## 3R-copper aluminum dioxide
DFT-HSE06 results
calculated energy gap: 3.49 eV

## B2 MgRh
DFT-PBEsol results
mass per unit volume: 7.21 g/cm^3
D(E_F): 0.57 per eV per atom